{"formula": "KCoF4", "sg": "Pmm2", "xc": "HSE", "heat of formation [eV per atom]": -2.49}
{"formula": "YNiGaGe2", "sg": "Cmmm", "xc": "r²SCAN", "heat of formation [eV per atom]": -0.60}